Calculated properties

Q: What does PET-OMat-S+D3(BJ) (machine-learned potential) give for WTi2S2Se4 in P3m1, trigonal (biaxial ε∥ = -2%, (0001) plane)?
A: The average volume per atom is 19.7 Å³/atom.

Task: estimate the HISS result for MnCuCo4Sn2 in P4/mmm (+0.75% biaxial strain in the (001) plane) (remark: doubtful: it relaxed to a cell whose proportions differ from the given one's by over 8%).
Answer: average volume per atom 15.1 Å³/atom